HSE06 ΔSCF on r2SCAN+rVV10 geometries predicts that a surface In atom (bonded to 5 O; 1.5 Å below the adsorbate-free surface's top heavy atom) beside reacted Hf(NEtMe)4 (turned into C12H33HfN4 (with H from the slab, on O)) on bixbyite (Ia-3) In2O3 with a hydroxylated (111) face carrying bridging OH at an areal density of 3.4 nm⁻² (surface coverage 0.56 nm⁻²) (remark: its lab check passed, but had no case like this; its calibration, in a metal, may not carry over; other products may be lower; less sure, as electrons probably drifted into a level that the hole pulls down) has an E_B(In 3d5/2) (adsorbate-free surface E_vac = 0, calibrated to one experimental line) of 448.76 eV.